Q: What does PBEsol on HSE06 geometries give for Be_Si in zinc-blende SiC (3C polytype, charge 0, spin 1, about C2v symmetry, nucleus: Si with 4 C at 1.86 to 1.89 Å, 3.66 Å from the atom with the most spin, mean of 2 alike) (remark: the isotropic part lacks core polarization)?
A: The isotropic hyperfine constant a(²⁹Si) is 2.71 MHz and the ²⁹Si anisotropic hyperfine parameter b (with A∥ = a + 2b) is -0.23 MHz.

Task: estimate the HSE result for Ag on Si's site in zinc-blende SiGe (F-43m) (an ordered alloy, charge +1, spin 1, about Cs symmetry, nucleus: Si with 4 Ge at 2.40 Å, 5.97 Å from the atom with the most spin, mean of 4 alike) (remark: the isotropic part lacks core polarization).
Answer: isotropic hyperfine constant a(²⁹Si) -3.56 MHz and ²⁹Si anisotropic hyperfine parameter b (with A∥ = a + 2b) -1.23 MHz